wurtz-kesterite ZnCu2SiS4, substitutional Sb impurity at the Si site, 1 in 4 / r²SCAN+D3(BJ) / total spin moment per cell 1 Bohr magnetons / largest atomic spin magnetic moment 0.139 Bohr magnetons
Cu2Li3O4 in C2/m, monoclinic / DFT (PBEsol) (remark: doubtful) / spin polarisation near the Fermi level 41.60 %
Ta10Nb, (001) film, about 7 Å thick ({510} on the underlying cubic axes) / vdW-DF3-opt1 / computed bandgap energy 0.00 eV
Al11Sr3 in C2/m, monoclinic / HSE06 hybrid DFT / near-Fermi-level density of states (DOS, window half-width ≈ 0.4 eV) 0.319 states/eV per atom
La4PoTe3 in Pm-3m, cubic, neutral La vacancy (next to 6 Te), 32-atom cell, from the pure elements / HSE06 hybrid DFT (remark: doubtful: it includes the strain energy of another functional's geometry) / energy of formation 1.61 eV
HfCoNiIn in F-43m, Pd substituting for Ni, 1 in 8 / MACE-MPA-0 (machine-learned potential) / substitution energy E_sub -0.32 eV
Cu2GeS2Te in Imm2, orthorhombic / r²SCAN+rVV10 / reciprocal of the direction-averaged inverse hole effective mass 0.241 m0
GaCoSc2 in P4/mmm, tetragonal / r2SCAN meta-GGA / near-Fermi-level density of states (DOS, window half-width ≈ 0.4 eV) 0.443 states/eV per atom / spin polarisation near the Fermi level 22.43 % / largest atomic spin magnetic moment 1.479 Bohr magnetons